With SOGGA, we obtain for Cd<sub>Mg</sub> (next to 8 Au and 6 Mg) in Mg-Y-Au compound Mg<sub>4</sub>YAu<sub>5</sub> (P4/mmm) (substituted fraction x = 1/16) an electronic density of states near the Fermi level (within about 0.4 eV) of 0.386 states/eV per atom.
Calculations on TiPt4 (Imma) with PET-OMat-S (machine-learned potential) (remark: without LO-TO splitting) yield a maximum zone-center phonon frequency (no LO-TO splitting) of 217 cm-1.
With PET-OMat-S (machine-learned potential), we obtain for the (010) surface of hafnium nickel germanide HfNiGe (Pnma) (slab thickness = 7.7 Å) a surface energy per unit area of 1.94 J m-2.
With optB88-vdW, we obtain for neutral Vac<sub>Pt</sub> in Ca-Y-Pt compound Ca<sub>3</sub>YPt<sub>4</sub> (I4/mmm) (cell size N<sub>atoms</sub> = 32) (remark: doubtful) an electronic density of states near the Fermi level (within about 0.4 eV) of 0.340 states/eV per atom.
Calculations on TaSiGe<sub>2</sub> (P-4m2) with HSE12s yield an electronic density of states near the Fermi level (within about 0.4 eV) of 0.593 states/eV per atom.
With HSE06, we obtain for In<sub>Zn</sub> in lead cadmium zinc selenide PbCd<sub>2</sub>ZnSe<sub>4</sub> (Cm) (substituted fraction x = 1/4) (remark: doubtful: the k-mesh, or the interpolation on it, may be too coarse) a calculated largest energy gap near the Fermi level of 0.853 eV.
With PET-MAD-S 1.6 (machine-learned potential), we obtain for Mg<sub>6</sub>S<sub>4</sub>TeSe (P1) a V/N of 24.9 Å³/atom.
Calculations on Pb<sub>In</sub> (site 2 of 3) in In<sub>3</sub>Al<sub>3</sub>P<sub>5</sub>As (P1) (substituted fraction x = 1/6) with HSE06 yield a substitution energy of 1.81 eV.
Calculations on the Ir-Co-Ni compound IrCo<sub>5</sub>Ni (Cm) with PBEsol yield an electronic density of states near the Fermi level (within about 0.4 eV) of 1.252 states/eV per atom, a spin polarisation near the Fermi level of -47.58 % and a maximum atom-resolved spin moment of 1.669 μ_B.
With PBEsol, we obtain for Pt<sub>Co</sub> in Ti-Co-Ni-Zn compound TiCoNiZn (F-43m) (substituted fraction x = 1/8) a lattice parameter a of 5.790 Å, an average distance from the dopant site to its 8 nearest neighbors of 2.578 Å and a relative change in mean atomic volume of 1.744 %.
Calculations on lithium orthothiophosphate (I-42m) with r2SCAN yield a V/N of 19.4 Å³/atom.
With N12, we obtain for SrCa2In4O9 (R32) a m<sub>e</sub>* of 0.34 m₀.
Calculations on U2N2ICl (P4mm) with optPBE-vdW yield a magnetic moment of 0.67 μB per atom.
Calculations on neutral Vac<sub>Zr</sub> in copper zirconium bromide CuZrBr<sub>6</sub> (C2) (cell size N<sub>atoms</sub> = 32) with r2SCAN+D3(BJ) yield a mean outward relaxation of the nearest neighbours around the defect of -0.277 Å and a maximum host-atom displacement Δr<sub>max</sub> of 0.926 Å.
With HSE06, we obtain for the (010) surface of ScZr5Rh6 (Cmmm) (6.9 Å film) a vacuum work function of 4.05 eV.
Calculations on the cesium nickel hydride Cs<sub>2</sub>NiH<sub>4</sub> (I4/mmm) with MS0 yield a m<sub>e</sub>* of 0.58 m₀.
With PBEsol, we obtain for Na<sub>4</sub>Ag<sub>2</sub>SbBi (Amm2) (remark: doubtful) a static ε<sub>r</sub> of 21.8.
With r2SCAN, we obtain for CrNiP (Pnma) (remark: not the ground state) an electronic density of states near the Fermi level (within about 0.4 eV) of 0.264 states/eV per atom, a spin polarisation near the Fermi level of 34.41 % and a maximum atom-resolved spin moment of 2.967 μ_B.
Calculations on the (001) surface of RhPt2 (I41/amd) (17.4 Å film) with r2SCAN yield a calculated energy gap of 0.00 eV.
With r2SCAN, we obtain for a (11-20)-cut slab of magnesium zinc phosphide MgZn<sub>2</sub>P<sub>2</sub> (thickness: approx. 8 Å, indexing: ordered cell, substitution: Be for outermost Zn) an electron affinity (EA) of 3.45 eV.
Calculations on the Mn-Al-Zn compound Mn<sub>4</sub>AlZn<sub>3</sub> (Im-3m) with PBEsol yield an electronic density of states near the Fermi level (within about 0.4 eV) of 0.644 states/eV per atom, a spin polarisation near the Fermi level of -48.32 %, a modulus of rigidity (Hill average) of 57.87 GPa, a Hill-averaged Young's modulus of 153.4 GPa, a largest normal-mode wavenumber at the simulation cell's Brillouin-zone center of 351.6 cm-1 and a maximum atom-resolved spin moment of 2.554 μ_B.
With optB86b-vdW, we obtain for an ultrathin sheet of NbW<sub>2</sub>S<sub>3</sub>Te<sub>3</sub> (Cm) (thickness 1 layer) a calculated energy gap of 0.00 eV.
With r2SCAN+SOC, we obtain for the Au-In-Bi compound Au<sub>6</sub>InBi<sub>5</sub> (R32) an electronic density of states near the Fermi level (within about 0.4 eV) of 0.378 states/eV per atom.
Calculations on InGa<sub>3</sub>P<sub>2</sub>As<sub>2</sub> (P-4m2) with r2SCAN yield a lattice parameter a of 3.998 Å and a c-axis length of 11.39 Å.
With LDA, we obtain for CaPtSiGe<sub>2</sub> (100) (I4mm) (slab thickness = 8.7 Å) a vacuum work function of 4.27 eV.
With PBEsol, we obtain for the Co-Ag compound Co<sub>5</sub>Ag<sub>3</sub> (Cmmm) a modulus of rigidity (Hill average) of 69.58 GPa, a Hill-averaged Young's modulus of 184.6 GPa, a largest normal-mode wavenumber at the simulation cell's Brillouin-zone center of 261.0 cm-1, a Hill-averaged Poisson ratio of 0.327, a v<sub>L</sub> (polycrystal) of 5.194 km s⁻¹ and a transverse acoustic velocity v<sub>T</sub> in polycrystalline form of 2.636 km s⁻¹.
With r2SCAN+rVV10, we obtain for the (100) surface of W-Fe-Ni compound WFe<sub>2</sub>Ni (I-4m2) (slab thickness = 3.6 Å) an electronic density of states near the Fermi level (within about 0.2 eV) of 0.789 states/eV per atom, a spin polarisation near the Fermi level of -37.30 % and a maximum atom-resolved spin moment of 3.109 μ_B.
With HSE06, we obtain for the (010) surface of magnesium cadmium mercury selenide Mg<sub>2</sub>CdHgSe<sub>4</sub> (Cm) (slab thickness = 8.6 Å) a VBM depth below vacuum of 6.48 eV.
Calculations on Sb substituting for Ge in cubic antiperovskite Ca3GeO (Pm-3m) (1 in 8) with r2SCAN yield a lattice parameter a of 4.713 Å, an average distance from the dopant site to its 12 nearest neighbors of 3.393 Å and a relative change in mean atomic volume of 0.533 %.
With rVV10, we obtain for a sheet of Ti2TeSe6 (C2/m) (3 layers) (remark: doubtful: the gap is so narrow that the bands may be crossed or inverted) a calculated E<sub>g</sub> (direct) of 0.175 eV.
With mBEEF, we obtain for Fe substituting for Pt in Zr3Pt2AuAl3 (P31m) (1 in 6) an electronic density of states near the Fermi level (within about 0.4 eV) of 0.452 states/eV per atom.
Calculations on Li<sub>Ti</sub> in rutile (titania) (substituted fraction x = 1/16) with r2SCAN yield a substitution energy of 10.26 eV.